Compound	Symmetry	Theory	Heat of formation [eV per atom]
Cl6NbV	R-3	r2SCAN+U	-1.49
Co2GaAl4	Cmcm	r2SCAN	-0.36
MgRh2Ti	Fm-3m	r2SCAN	-0.83
Sr2CrNbO6	I4/m	r2SCAN+rVV10	-3.15
Rb2Ac2SeS3	P3m1	r2SCAN+rVV10	-2.15
Mn2PtTi	F-43m	PBE	-0.28
Cl3GaS4Se2	P-1	r2SCAN+D4	-0.51
Li3O9Ti4	C2/m	PBEsol	-2.87